GGA-PBEsol gives β-UCdO$_4$ (+1.6% uniaxial strain parallel to [001]) an energy relative to the unstrained cell of 2.789 meV/atom and a uniaxial stress, positive in tension of 3.978 GPa. SevenNet-0 (machine-learned potential) predicts that Mn$_3$Co$_4$Pt (space group P-4m2) has an elastic constant C44 of 63.64 GPa and a Poisson's ratio (Hill average) of 0.355. r2SCAN meta-GGA gives MgZrPd$_2$ (space group Cmmm) a lattice constant a of 6.669 Å, a lattice constant b of 13.56 Å, a lattice constant c of 3.056 Å, a density of 7.894 g/cm³, a mean distance to the nearest neighbour of 2.813 Å and a shortest distance from Zr to its first shell of neighbours of 2.834 Å. r2SCAN+D3(BJ) predicts that carbon ditelluride (space group P4$_2$/mnm) (under 1.5 GPa) has a volume of 32 Å³/atom.